First-principles data

r²SCAN+rVV10 predicts that a surface O atom (bonded to 3 Al, and to Si of the adsorbate; level with the adsorbate-free surface's top heavy atom) beside reacted trisilylamine (split into H8NSi3 (on Al and O) and H (on Al)) on bare alpha-Al2O3 (0001) (at a coverage of 0.73/nm²) (remark: other products may be lower) has an O-Al bond length (min) of 1.88 Å, a largest bond length d(O–Al) of 2.01 Å and an O–Si bond length to the adsorbate of 2.02 Å.
ωB97M-V/C-PCM//B3LYP-D4 gives H2PO4⁻-assisted hydrolysis of the Si–O bond in Si(OH)2F-OSi(OH)3 (SiO2 cluster model) in aqueous solution (3 additional explicit water molecules, 1 M etchant, associative mechanism) (remark: this method missed its lab check) a Gibbs free energy of association of the separated reactants into the reactant complex at 25 °C of -28.4 kJ mol⁻¹, a ΔG‡(TS1) vs. separated reactants (Si–O formation, 25 °C) of 18.6 kJ mol⁻¹, a relative free energy ΔG of the adduct IM1 at 25 °C (separated reactants taken as zero) of 6.8 kJ mol⁻¹, a Gibbs free energy of the second intermediate (adduct) relative to the separated reactants at 25 °C of 16.7 kJ mol⁻¹, a Gibbs free energy of TS3 (H transfer) relative to the separated reactants at 25 °C of 40.4 kJ mol⁻¹ and a ΔG(separated reactants → adduct IM3) at 25 °C of 30.1 kJ mol⁻¹.
r2SCAN predicts that the P63mc phase of ZnO incorporating 1.2×10²¹ In atoms per cm³ in place of 2.78% of its Zn atoms (without spin-orbit coupling, periodic arrangement of neutral dopant atoms, undoped bulk r2SCAN cell dimensions) (remark: not checked against measurements) has an E_F relative to the CB edge of 1.191 eV.
r²SCAN+rVV10 predicts that a NaCl-type MgO–BeO superlattice with (110) orientation (alternating layers 1 and 1 cation planes thick, mechanically free) (remark: not checked against measurements; the rock-salt cell is probably only metastable) has a total energy referenced to 0.5 NaCl-type MgO plus 0.5 wurtzite-type BeO of 483.3 meV per formula unit.